Calculations on CaMnAs [P4/nmm] with r2SCAN+D3(BJ) (remark: doubtful) yield an atomic volume of 20 Å^3/atom. Calculations on ZnHfN2 [P3m1] with DFT (r2SCAN) yield an atomic volume of 12 Å^3/atom.